DFT results

Al3RuSc3Ge2 (#189) by r²SCAN -> Fermi-level DOS projected onto Sc 3d orbitals (per eV per Sc atom) 0.40, Fermi-level DOS projected onto Ru 4d orbitals (per eV per Ru atom) 0.19, Fermi-level DOS projected onto Al 3p orbitals (per eV per Al atom) 0.10, Fermi-level DOS projected onto Ge 4s orbitals (per eV per Ge atom) 0.004, Fermi-level DOS projected onto Ge 4p orbitals (per eV per Ge atom) 0.077
Pt2IrFe5 (#139) by r²SCAN -> Fermi-level DOS projected onto Fe 3d orbitals (per eV per Fe atom) 0.86, Fermi-level DOS projected onto Ir 5d orbitals (per eV per Ir atom) 0.33, Fermi-level DOS projected onto Pt 5d orbitals (per eV per Pt atom) 0.32
Sn3PtSr2 (#69) by r²SCAN -> Fermi-level DOS projected onto Sr 4d orbitals (per eV per Sr atom) 0.34, Fermi-level DOS projected onto Pt 5d orbitals (per eV per Pt atom) 0.27, Fermi-level DOS projected onto Sn 5s orbitals (per eV per Sn atom) 0.011, Fermi-level DOS projected onto Sn 5p orbitals (per eV per Sn atom) 0.42
Ga3Pt2Y (#191) by r²SCAN -> Fermi-level DOS projected onto Y 4d orbitals (per eV per Y atom) 0.46, Fermi-level DOS projected onto Pt 5d orbitals (per eV per Pt atom) 0.27, Fermi-level DOS projected onto Ga 4s orbitals (per eV per Ga atom) 0.029, Fermi-level DOS projected onto Ga 4p orbitals (per eV per Ga atom) 0.26
RhNi2Co2 (#12) by r²SCAN -> Fermi-level DOS projected onto Co 3d orbitals (per eV per Co atom) 0.85, Fermi-level DOS projected onto Ni 3d orbitals (per eV per Ni atom) 0.59, Fermi-level DOS projected onto Rh 4d orbitals (per eV per Rh atom) 0.53
Zn8Pt3Ba3 (#71) by r²SCAN -> Fermi-level DOS projected onto Ba 5d orbitals (per eV per Ba atom) 0.72, Fermi-level DOS projected onto Pt 5d orbitals (per eV per Pt atom) 0.19, Fermi-level DOS projected onto Zn 3d orbitals (per eV per Zn atom) 0.010
Zn2Au4Ca3 (#12) by r²SCAN -> Fermi-level DOS projected onto Ca 3d orbitals (per eV per Ca atom) 0.42, Fermi-level DOS projected onto Au 5d orbitals (per eV per Au atom) 0.047, Fermi-level DOS projected onto Zn 3d orbitals (per eV per Zn atom) 0.005
Ir4TiY2Si3 (#115) by r²SCAN -> Fermi-level DOS projected onto Y 4d orbitals (per eV per Y atom) 0.54, Fermi-level DOS projected onto Ti 3d orbitals (per eV per Ti atom) 0.98, Fermi-level DOS projected onto Ir 5d orbitals (per eV per Ir atom) 0.25, Fermi-level DOS projected onto Si 3p orbitals (per eV per Si atom) 0.28